{"formula": "NbSF₂", "sg": "P4/mmm", "case": "biaxially strained by -3% in the (001) plane", "xc": "SevenNet-l3i5 (machine-learned potential)", "strain-induced change in total energy [meV per atom]": 30.84, "avg. in-plane stress (+ = tension) [GPa]": -8.687}
{"formula": "Cd2ZnSTe2", "sg": "Imm2", "case": "+2% biaxial strain in the (001) plane", "xc": "DFT-LDA", "maximum distance from Cd to its first-shell neighbors [Å]": 2.743, "out-of-plane strain normal to (001) [%]": -2.785}
{"formula": "GeSi₂O₆", "sg": "C2", "case": "under uniaxial strain of +0.8% in the [001] direction", "xc": "DFT (PBEsol)", "CBM effective mass [m₀]": 0.53}
{"formula": "Hf₃NiSi₄", "sg": "Pm", "case": "external pressure of 7.5 GPa", "xc": "DFT (PBEsol)", "density of states at the Fermi energy [states/eV per atom]": 0.463}
{"formula": "AuCu3-type ScIn₃", "xc": "DFT (PBE)", "remark": "doubtful", "⟨v_F⟩ [10⁵ m/s]": 5.727}
{"formula": "In₂BSb₃", "sg": "Imm2", "case": "under uniaxial strain of +1.2% in the [001] direction", "xc": "PBE+D3(BJ)", "mean atomic volume [Å^3/atom]": 28.6}
{"formula": "Ta₃CN₂", "sg": "Cm", "xc": "DFT (PBEsol)", "crystallographic density D_x [g/cm3]": 14.04, "mean nearest-neighbour distance [Å]": 2.084, "unit-cell parameter a [Å]": 10.43, "cell length b [Å]": 5.822, "c-axis lattice parameter [Å]": 5.215, "β (conventional cell) [degrees]": 119.5}
{"formula": "double perovskite Ba₂ZnWO₆", "case": "under uniaxial strain of +1.2% in the [110] direction", "xc": "HSE06@PBE", "computed E_gap [eV]": 4.82}